Y3GeN in Pm-3m
functional: PET-OMat-S (machine-learned potential)
energy of formation: -1.04 eV per atom

K2CdSnI6 in R3
functional: r2SCAN
elastic Debye temperature: 106.0 K

ordered Hf0.2Ti0.8N in Immm, uniaxial strain ∥ [010]: +1%
functional: r2SCAN
volume: 10.1 Å³ per atom

C6H3Cl2NO2 in P21/m, at 4 GPa
functional: PBEsol+D3
mean electron mass: 1.92 electron masses

BaAuSeF in P4/nmm, same cell size and shape as BaAgSeF
functional: PBEsol
elastic constant C44: -67.48 GPa

V2WSi6 in C222, uniaxial strain ∥ [001]: +1%
functional: HSE06
volume: 12.8 Å³ per atom

MgMnMo2O8 in P2, -0.5% biaxial strain in the (010) plane
functional: HSE06
net moment: 0.42 μB per atom

W2TiMoTe8 in P3m1, +1.6% uniaxial deformation along [1-100], cell otherwise fixed
functional: LDA
density of states within about 0.4 eV of the Fermi level: 0.279 states/eV per atom

CoPtNi2Al4 in I4mm
functional: PBEsol
remark: without LO-TO splitting
top optical phonon: 365 cm⁻¹

YNi2B2 in Fddd
functional: PET-MAD-S 1.6 (machine-learned potential)
remark: doubtful: it relaxed to a cell whose proportions differ from the given one's by over 8%
volume: 12.3 Å³ per atom

Sc2FeVO6 in R3, biaxially strained by -2.4% in the (0001) plane, cell otherwise fixed
functional: HSE06
net moment: 0.70 μB per atom

Co3Cu5 in P4mm
functional: SevenNet-l3i5 (machine-learned potential)
energy of formation: 0.07 eV per atom